{"compound": "MgVO3", "space_group": "Cmcm", "method": "r²SCAN", "cell length a [Å]": 5.247, "b [Å]": 10.11, "c lattice constant [Å]": 5.225, "mass per unit volume [g/cm³]": 2.953, "avg. NN distance rNN [Å]": 1.827}
{"compound": "Y2In2AlN5", "space_group": "R-3m", "system": "+1% biaxial strain in the (0001) plane", "method": "PBEsol", "direction-averaged hole mass mh (harmonic mean) [m_0]": 0.635, "strain energy Es [meV per atom]": 2.996, "mean in-plane stress σ∥ (positive = tensile) [GPa]": 3.866}
{"compound": "PbSn3S4", "space_group": "R-3m", "method": "r²SCAN", "average volume per atom [Å³/atom]": 24.9}
{"compound": "NbTa2CN2", "space_group": "Amm2, #38", "method": "rev-vdW-DF2", "average volume per atom [Å³/atom]": 11.6}
{"compound": "SnMg2GeN4", "space_group": "Pc, #7", "system": "uniaxial strain ∥ [001]: +2%", "method": "PBE", "direction-averaged hole mass mh (harmonic mean) [m_0]": 0.517}
{"compound": "Al2ZnP2I2", "space_group": "C2, #5", "system": "+1% biaxial strain parallel to (001)", "method": "PBE", "cell length a [Å]": 8.102, "b [Å]": 11.71, "c lattice constant [Å]": 5.798, "mass per unit volume [g/cm³]": 3.577, "avg. NN distance rNN [Å]": 2.441, "distance from phosphorus to the closest atom in its first coordination shell [Å]": 2.312}
{"compound": "Ti2ZrSr3O9", "space_group": "P-3m1, #164", "method": "WC", "direction-averaged hole mass mh (harmonic mean) [m_0]": 1.155, "modulus of rigidity (Hill average) [GPa]": 109.6, "isotropic Young's modulus in the Voigt–Reuss–Hill (VRH) scheme [GPa]": 272.7, "elastic stiffness constant C11 [GPa]": 321.1, "elastic stiffness constant C12 [GPa]": 105.1}
{"compound": "Sb2SeTe2", "system": "sheet", "method": "PET-OMat-S (machine-learned potential)", "lowest zone-centre optic mode frequency (negative when imaginary) [cm-1]": 46.95}
{"compound": "TiSc3N4", "space_group": "Pm-3m, #221", "system": "uniaxial strain ∥ [111]: +1%", "method": "PBE", "remark": "doubtful", "near-Fermi-level density of states (DOS, window half-width ≈ 0.2 eV) [states/eV per atom]": 0.163}
{"compound": "AlGa2Sb3", "space_group": "Imm2, #44", "method": "MACE-MPA-0 (machine-learned potential)", "modulus of rigidity (Hill average) [GPa]": 25.70, "isotropic Young's modulus in the Voigt–Reuss–Hill (VRH) scheme [GPa]": 65.98}
{"compound": "MoSiC2", "space_group": "R3m", "system": "-1.2% biaxial strain in the (10-10) plane", "method": "PBE", "average volume per atom [Å³/atom]": 11.6}
{"compound": "Nb4SbAsP2", "space_group": "Pc, #7", "method": "PBEsol", "calculated bandgap energy [eV]": 0.00}